- reaction TiCpCl3* → Ti(cyclo[CCHCHCHCH])Cl3* + H* on Si-terminated TiSi(210) (axes b < c < a): r²SCAN+rVV10//rev-vdW-DF2 (remark: the same calculation in rev-vdW-DF2 missed its lab check; the barrier may be too low, as DFT didn't follow the whole path) barrier height from the adsorbed reactant to the transition state 1.12 eV, transition-state energy relative to the gas-phase reactant -0.96 eV
- reaction Ru(acac)2(CO)2* → Ru(CH3C(O)CHC(CH2)O)(acac)(CO)2* + H* on Ru(0001) precovered with 1.3 acac per nm², 1.59 nm² cell, acac: acetylacetonate: RPBE//rev-vdW-DF2 (remark: the barrier may be too high, as the path starts above the reactants' lowest state; the reactant is unbound in this method, so this means little) barrier height from the adsorbed reactant to the transition state 0.19 eV
- TiF₄_ads → TiF₃_ads + F_ads on silicon-terminated TiSi₂(111) with the C54 structure: r²SCAN+rVV10//rev-vdW-DF2 (remark: the same calculation in rev-vdW-DF2 missed its lab check; an earlier saddle may be higher) barrier height from the adsorbed reactant to the transition state 0.16 eV, transition-state energy relative to the gas-phase reactant -0.12 eV
- elementary step SiH₃SiH₂* → SiH₃* + SiH₂* on the Co/Si termination of CoSi(100) in the presence of 12.8 preadsorbed Si atoms/nm², surface cell area 1.17 nm²: RPBE//rev-vdW-DF2 barrier height from the adsorbed reactant to the transition state 1.11 eV, activation energy of the reverse reaction from the separately adsorbed products 1.34 eV, TS energy shift, covered minus clean surface, gas-referenced 2.16 eV
- the reaction CH2CN* → CHCN* + H* on Si-terminated NiSi2(111): RPBE//rev-vdW-DF2 barrier height from the adsorbed reactant to the transition state 1.35 eV
- Al(CH₃)₃* → Al(CH₃)₂* + CH₃* on Mo(110) precovered with 5.3 Br atoms/nm², surface cell area 1.12 nm²: r²SCAN+rVV10//rev-vdW-DF2 (remark: the same calculation in rev-vdW-DF2 missed its lab check on clean surfaces' barriers; the layer rearranges into a higher form than its reference, and a lower one may exist; an adsorbed state may be short-lived) barrier height from the adsorbed reactant to the transition state 0.21 eV
- the reaction CH3CHCH* → CH3CCH* + H* on Rh(211): RPBE//rev-vdW-DF2 barrier height from the adsorbed reactant to the transition state 0.68 eV
- loss of one H atom from adsorbed CH₂CH to the Al/Ni-terminated NiAl(110) surface, leaving C₂H₂* and H*: optB88-vdW//rev-vdW-DF2 (remark: the same calculation in rev-vdW-DF2 missed its lab check) barrier height from the adsorbed reactant to the transition state 0.60 eV
- formation of cyclo[CCCH₂CH₂CCCH₂CH₂]* and H* from cyclo[CCCH₂CH₂CCHCH₂CH₂]* on the Ir(211) facet: RPBE//rev-vdW-DF2 (remark: a much lower path may exist) barrier height from the adsorbed reactant to the transition state 1.44 eV
- the reaction CHOH* → CH* + OH* on Si-terminated Mo3Si(110): rev-vdW-DF2 (remark: this method missed its lab check) barrier height from the adsorbed reactant to the transition state 0.41 eV
- the reaction CH2CHCH2* → CH2CCH2* + H* on Si-terminated MnP-type RhSi(011) (axes b < a < c): r²SCAN+rVV10//rev-vdW-DF2 (remark: the same calculation in rev-vdW-DF2 missed its lab check) barrier height from the adsorbed reactant to the transition state 1.33 eV
- the reaction OCCHCO* → CHCO* + CO* on Co(0001): optB88-vdW//rev-vdW-DF2 (remark: the same calculation in rev-vdW-DF2 missed its lab check) barrier height from the adsorbed reactant to the transition state 0.47 eV
- Al(CH₃)₃Br* → Al(CH₃)₂Br* + CH₃* on Al/Sc-terminated Al₃Sc(111): rev-vdW-DF2 (remark: this method missed its lab check; an adsorbate has partly split; an earlier saddle may be higher) barrier height from the adsorbed reactant to the transition state 0.29 eV
- *CH₃OH → *CH₂OH + *H over Ni(111): optB88-vdW//rev-vdW-DF2 (remark: the same calculation in rev-vdW-DF2 missed its lab check) barrier height from the adsorbed reactant to the transition state 0.91 eV, transition-state energy relative to the gas-phase reactant 0.28 eV
- CH₃CHCH(ads) → CH₃CCH(ads) + H(ads) on Ni-terminated δ-Ni₂Si(100) (axes b < a < c): rev-vdW-DF2 (remark: this method missed its lab check) barrier height from the adsorbed reactant to the transition state 1.05 eV
- reaction CO2* → CO* + O* on Si-terminated CoSi2(111) precovered with 3.6 CO per nm², surface cell area 1.12 nm²: optB88-vdW//rev-vdW-DF2 (remark: the same calculation in rev-vdW-DF2 missed its lab check on clean surfaces' barriers) barrier height from the adsorbed reactant to the transition state 0.70 eV, activation energy of the reverse reaction from the separately adsorbed products 0.21 eV, TS energy shift, covered minus clean surface, gas-referenced -0.18 eV
- H–I bond scission of HI* to H* + I* over Cu(111): RPBE//rev-vdW-DF2 (remark: the path may rise further; only an estimate, as no saddle converged; the reactant is unbound in this method, so this means little) barrier height from the adsorbed reactant to the transition state 0.00 eV
- splitting of surface-bound Rh(CH₃C(O)CC(CH₃)O)(CO)₂ into Rh(CO)₂ and CH₃C(O)CC(CH₃)O adsorbates on the aluminum/rhodium-terminated (110) face of RhAl: rev-vdW-DF2 (remark: this method missed its lab check) barrier height from the adsorbed reactant to the transition state 0.06 eV
- reaction cyclo[CH2CH2CH2CHCH2CH2CHCH]* → cod* + H* on Al-terminated θ-CuAl2(001), cod: 1,5-cyclooctadiene: rev-vdW-DF2 (remark: this method missed its lab check; the surface itself rearranges) barrier height from the adsorbed reactant to the transition state 1.18 eV
- CH₃N(a) → CH₃(a) + N(a) on the Si-terminated (101̄2) face of TaSi₂: rev-vdW-DF2 (remark: this method missed its lab check; the surface itself rearranges) barrier height from the adsorbed reactant to the transition state 1.82 eV
- the reaction CH2NH2* → CHNH2* + H* on Si-terminated hexagonal MoSi2(10-11): r²SCAN+rVV10//rev-vdW-DF2 (remark: the same calculation in rev-vdW-DF2 missed its lab check; the surface itself rearranges) barrier height from the adsorbed reactant to the transition state 0.86 eV
- formation of cyclo[CCHCH(O)CHCH]* and H* from cyclo[CH(O)CHCHCHCH]* on the W(110) facet: RPBE//rev-vdW-DF2 barrier height from the adsorbed reactant to the transition state 0.82 eV
- AlH(CH₃)Cl(a) → Al(CH₃)Cl(a) + H(a) on the Al-terminated (100) face of RuAl: RPBE//rev-vdW-DF2 barrier height from the adsorbed reactant to the transition state 0.94 eV, transition-state energy relative to the gas-phase reactant -0.67 eV
- the reaction CH2NC* → CH2* + CN* on Ni/Si-terminated NiSi(111): rev-vdW-DF2 (remark: this method missed its lab check; the surface itself rearranges) barrier height from the adsorbed reactant to the transition state 1.51 eV
- CH₃OH* → CH₃* + OH* on Al/Co-terminated CoAl(110): r²SCAN+rVV10//rev-vdW-DF2 (remark: the same calculation in rev-vdW-DF2 missed its lab check; the energy of spin polarization is rev-vdW-DF2's; the program warned about an electronic state; the slab's lower magnetic state isn't used) barrier height from the adsorbed reactant to the transition state 1.24 eV, transition-state energy relative to the gas-phase reactant 0.60 eV
- the reaction PO* → O* + P* on Si-terminated IrSi(011) (axes b < a < c): optB88-vdW//rev-vdW-DF2 (remark: the same calculation in rev-vdW-DF2 missed its lab check; the top lies below the separated reactants or products) barrier height from the adsorbed reactant to the transition state 1.33 eV
- the reaction SiHN(CH3)2* → N(CH3)2* + SiH* on Si-terminated Mo5Si3(110): r²SCAN+rVV10//rev-vdW-DF2 (remark: the same calculation in rev-vdW-DF2 missed its lab check) barrier height from the adsorbed reactant to the transition state 1.09 eV
- formation of cyclo[C(CH₃)(SiCl)CHCHCHCH]* and Cl* from cyclo[C(CH₃)(SiCl₂)CHCHCHCH]* on the Si termination of PtSi(011) (lattice constants b < a < c): r²SCAN+rVV10//rev-vdW-DF2 (remark: the same calculation in rev-vdW-DF2 missed its lab check) barrier height from the adsorbed reactant to the transition state 0.52 eV